Simulation summary

YScTe [P4/nmm]
functional: MACE-MPA-0 (machine-learned potential)
lowest optical phonon at the zone centre (negative if imaginary): 71.61 cm⁻¹

Ga2AlN3 [Cmc2_1, no. 36]
functional: r2SCAN
remark: without LO-TO splitting
highest zone-center phonon: 718 cm-1

Pt3Ge2 [P-3m1, no. 164]
functional: optB88-vdW
remark: doubtful: the cells may differ in a second way, such as a distortion that only some of them made, so their differences needn't come from the stated change
density of states within about 0.2 eV of the Fermi level: 0.469 states/eV per atom

SrAgCuSi2 [I-4m2, no. 119]
functional: SevenNet-l3i5 (machine-learned potential)
shear modulus (Hill average): 30.84 GPa
Young's modulus (Hill average): 81.34 GPa
elastic constant C11: 110.9 GPa
elastic constant C12: 43.81 GPa
elastic constant C13: 62.34 GPa
elastic constant C33: 119.5 GPa

Cr2Ta2C3 [C2/m, no. 12], +3% biaxial strain in the (010) plane
functional: PBEsol
lowest optical phonon at the zone centre (negative if imaginary): 120.2 cm⁻¹

PbMg2ZnSeTe3 [Amm2, no. 38]
functional: r2SCAN
remark: without LO-TO splitting
highest zone-center phonon: 221 cm-1

CsSiTe3 [P-1, no. 2]
functional: r²SCAN+D3(BJ)
computed band gap: 1.41 eV

ordered AlP0.5Sb0.5 [R3m, no. 160], +2.25% uniaxial strain along [0001], other dimensions held
functional: MACE-MPA-0 (machine-learned potential)
lowest optical phonon at the zone centre (negative if imaginary): 48.52 cm⁻¹

Zr2CoNi [P2_1/m, no. 11], -0.5% biaxial strain in the (001) plane
functional: EAM (force field)
remark: doubtful: it relaxed to a cell whose proportions differ from the given one's by over 8%
volume: 16.0 Å³/atom

La2CuSi [Pmm2, no. 25]
functional: PBEsol
density: 6.738 g/cm³
mean distance to the nearest neighbour: 2.844 Å
lattice constant a: 3.891 Å
lattice constant b: 4.496 Å
lattice constant c: 5.204 Å
mean distance from the Si site to its 12 nearest neighbours: 3.204 Å

Cd4Te3S [P-43m]
functional: r2SCAN
volume: 32.6 Å³/atom

Na3HgF6 [R3, no. 146]
functional: HSE12s
volume: 14.4 Å³/atom

HfOTe [P4/nmm]
functional: PBEsol
volume: 19.1 Å³/atom

MgRh2Ga [Fm-3m, no. 225], on the lattice of MgRh2Si
functional: HSE06
density of states within about 0.2 eV of the Fermi level: 0.204 states/eV per atom
mean Fermi velocity: 11.12 10⁵ m/s

Y3RuZn2 [P4/mmm, no. 123]
functional: SevenNet-0 (machine-learned potential)
remark: without LO-TO splitting
highest zone-center phonon: 166 cm-1

copper dialuminide (CuAl2) [P2/m, no. 10]
functional: HSE06
density of states within about 0.2 eV of the Fermi level: 0.260 states/eV per atom